DFT-PBEsol gives N in an interstitial site at the Σ5 (310)[001] symmetric tilt grain boundary of fcc Cu (GB coverage of one N atom per 0.20 nm², uniaxial strain along the GB normal at 0 K with no lateral strain, 40-site bicrystal supercell, shortest dimension 3.6 Å, 12 Å between GBs, zero strain at the solute-free bicrystal length, positive in tension) a normal stress at 0% strain of -4.4 GPa, a normal stress at 3% strain of 1.6 GPa, a normal stress at 6% strain of 6.7 GPa, a normal stress at 9% strain of 9.6 GPa, a normal stress at 12% strain of 12.3 GPa and a normal stress at 15% strain of 14.2 GPa.
ωB97M-V//ωB97X-D3(BJ) gives the product complex of the gas-phase ligand exchange Ti(N(CH3)2)4 + Al(CH3)2Cl → Ti(N(CH3)2)3Cl + Al(N(CH3)2)(CH3)2 (spin-zero state) (remark: not checked against measurements) a relative enthalpy at 298 K (vs. separated reactants) of -158.2 kJ/mol.
r2SCAN-D4/SMD//B3LYP-D4 gives the Si–O scission in SiF3–OAl(OH)3⁻ by HF in aqueous solution (cluster model for Al-bearing silicate) (microsolvated by 3 extra waters, 1 mol/L etchant, associative route) (remark: this method missed its lab check; in ωB97M-V/SMD it lies below a neighboring minimum, so is no barrier from that side; includes the metal's uptake of water; the metal may hold too few waters; forms with a further bridge, which can be much lower, were left out) a ΔG(isolated reactants → H-transfer TS4) at 25 °C of -17.5 kJ/mol.
r2SCAN-D4//ωB97X-D3(BJ) predicts that the gas-phase dissociative electron attachment e⁻ + InCl2(hmds) → InCl(hmds)⁻ + Cl (hmds: bis(trimethylsilyl)amido) (remark: not checked against measurements) has an Eth (thermochemical, 0 K) of 0.97 eV.
r2SCAN with semicore states gives an O atom (bonded to 2 Ga and 2 Zn at 1.82 to 2.31 Å) in a-In–Ga–Zn–O with cation ratio In:Ga:Zn = 1:4:1 (no defects, quench #3) (remark: such values missed their lab check; a learned potential made the glass; the sign means little, as η is near 1) a C_Q (e²qQ/h) of ¹⁷O of -4.35 MHz.
r2SCAN-D4/SMD//B3LYP-D4 predicts that HBr-mediated Ga–Sb bond scission in the GaSb model cluster Ga(OH)2(H2O)-SbH2 in water (route starting with metal binding of the new group, in 1 M pre-associated etchant with 3 extra explicit solvent waters) (remark: this method missed its lab check; the metal has fewer neighbors than in many solids, so may react far more easily than its film; the metal may hold too few waters; ωB97M-V's barriers on metals are below measured ones) has a ΔG‡ at 25 °C (maximum rise in G from the reactants or any prior minimum) of 96.5 kJ/mol and a common logarithm of the transition-state theory (TST) rate per bond per second with 1 molar pre-associated etchant at 25 °C of -4.1.
LAK on r2SCAN geometries gives a Zn atom (bonded to 4 O at 1.92 to 2.03 Å) (the highest in coupling of 3 such) in a-InZnO (In:Zn = 1:1) (no defects, quench #7) (remark: such values missed their lab check; a learned potential made the glass) a QCC C_Q for Zn-67 of 20.9 MHz.
DFT-r2SCAN gives Au in solid solution in ZrSi2 [Cmcm] (chemical-potential range limited by precipitation of the pure elements or by vacancies forming spontaneously, without other compounds as competing phases) (remark: not checked against measurements) an activation energy for interstitial diffusion at equilibrium under Zr-rich conditions, referenced to the most stable site of 4.56 eV and an activation energy for interstitial diffusion at equilibrium under Si-rich conditions, referenced to the most stable site of 3.77 eV.
HSE06-D3(BJ)//r2SCAN+rVV10 predicts that the reaction Zr* + 4 F* + HCOOH(g) → ZrF3(HCOO)(g) + HF(g) at the added Zr atom (originally bonded to 6 F) on β-ZrF4(100) with one extra ZrF4 unit (surface area of 1.54 nm² per cell) (remark: r2SCAN+rVV10 missed its lab check on which materials etch) has an energy change of the overall reaction per etched atom of 1.87 eV.
DFT-HSE06 predicts that S on C's site next to interstitial C in C [Fd-3m] (charge +1, spin 1/2, about C1 symmetry, nucleus: C with 4 C at 1.49 to 1.56 Å, 2.22 Å from the atom with the most spin) has a smallest-magnitude principal value of the ¹³C hyperfine tensor of 30.3 MHz, a ¹³C hyperfine tensor eigenvalue with the second-largest absolute value of 30.9 MHz, a largest-magnitude principal component of the carbon-13 HFC tensor of 41.3 MHz and a part of the ¹³C hyperfine constant a_iso due to core-electron spin polarization of -2.56 MHz.
DFT-PBEsol predicts that Cr diffusing interstitially in cubic GaAs (path: the lowest for long-range travel, charge +1) (remark: the same calculation in r2SCAN missed its lab check) has a lowest principal component of the activation elastic dipole tensor, transition state minus the orientation average of the ground state (positive if the crystal expands) of 1.2 eV, an intermediate principal component of the activation elastic dipole, saddle point minus orientation-averaged ground state (positive if it expands the crystal) of 3.3 eV and a largest eigenvalue of ΔPij = Pij(saddle) − ⟨Pij(ground state)⟩ averaged over orientations (positive for lattice expansion) of 3.3 eV.
r2SCAN+rVV10 gives the reaction Al-N + NH3 → Al-NH2 + H-N of one molecule with one Al-N bond in Al3O3N in non-crystalline form (at one 2.04 Å bond picked for a low transition state, with the attacked Al bonded to 1 O and 3 N, and the leaving N to 4 Al at angles of 107°, 110° and 112° to the bond, in the product) (remark: a learned potential made the glass; other bonds change too) a distance between the attacked Al and the leaving N of 3.51 angstrom, an Al···N separation of the attacked centre and the guest molecule's N of 1.89 angstrom, a distance between the N of the molecule and the transferred H of 3.37 angstrom and a distance of the transferred hydrogen atom from the leaving nitrogen atom of 1.02 angstrom.